{"compound": "AgPtY2", "space_group": "P2_1/m", "method": "r2SCAN", "bulk modulus [GPa]": 88}
{"compound": "Ga6LaCa5", "space_group": "Cmmm", "method": "r2SCAN", "bulk modulus [GPa]": 44}
{"compound": "BaMg5As4", "space_group": "P-3m1", "method": "r2SCAN", "bulk modulus [GPa]": 54}
{"compound": "BeCd4Te5", "space_group": "I-4", "method": "r²SCAN+rVV10", "bulk modulus [GPa]": 46}
{"compound": "Pt3NiCa2Si4", "space_group": "P-4m2", "method": "r2SCAN", "bulk modulus [GPa]": 134}
{"compound": "PrNiO3", "space_group": "R-3c", "method": "r²SCAN+U", "bulk modulus [GPa]": 180}
{"compound": "Ba4SeS3", "space_group": "P2/m", "method": "r²SCAN+rVV10", "bulk modulus [GPa]": 43}
{"compound": "Y2InAs", "space_group": "Cmcm", "method": "r²SCAN+rVV10", "bulk modulus [GPa]": 71}
{"compound": "ZnIrGe2", "space_group": "Cmcm", "method": "r2SCAN", "bulk modulus [GPa]": 143}
{"compound": "Zr4InGeC2", "space_group": "P-6m2", "method": "r2SCAN", "bulk modulus [GPa]": 138}
{"compound": "Ni7GeAs2", "space_group": "I4/mmm", "method": "r2SCAN", "bulk modulus [GPa]": 184}
{"compound": "CaMgIn", "space_group": "P-62m", "method": "r2SCAN", "bulk modulus [GPa]": 39}
{"compound": "Pd9MgY2", "space_group": "P4/mmm", "method": "r2SCAN", "bulk modulus [GPa]": 138}
{"compound": "SnInFe3S2", "space_group": "R-3m", "method": "r2SCAN", "bulk modulus [GPa]": 72}
{"compound": "Ir3VCa2", "space_group": "P6_3/mmc", "method": "r2SCAN", "bulk modulus [GPa]": 159}
{"compound": "IrCo3", "space_group": "P6_3/mmc", "method": "r2SCAN", "bulk modulus [GPa]": 247}
{"compound": "In2Ba3O5Te", "space_group": "P4/mmm", "method": "r2SCAN", "bulk modulus [GPa]": 77}
{"compound": "LiAgF5", "space_group": "I-4", "method": "r2SCAN", "bulk modulus [GPa]": 33}
{"compound": "La2Ru2Al3", "space_group": "C2/m", "method": "r2SCAN", "bulk modulus [GPa]": 94}
{"compound": "In3AgBa4", "space_group": "P4/mmm", "method": "r2SCAN", "bulk modulus [GPa]": 23}
{"compound": "GaCu2SmSr2O7", "space_group": "Ima2", "method": "r2SCAN", "bulk modulus [GPa]": 127}
{"compound": "InZn2Au2Ca", "space_group": "P-3m1", "method": "r2SCAN", "bulk modulus [GPa]": 70}
{"compound": "Ir4ScY", "space_group": "F-43m", "method": "r2SCAN", "bulk modulus [GPa]": 224}
{"compound": "SnCuRhMg", "space_group": "F-43m", "method": "r2SCAN", "bulk modulus [GPa]": 129}